Computed values

Cd1 Pb1 Se3 Sn1 [I4mm] (on the lattice of PbSnCdS3) was studied in RPBE, where its density of states within about 0.2 eV of the Fermi level equals 0.075 states/eV per atom.
Within HSE06@PBE, K5SnAs3 [P21/c] (+1% biaxial strain in the (001) plane) is found to have a computed smallest direct gap of 1.240 eV.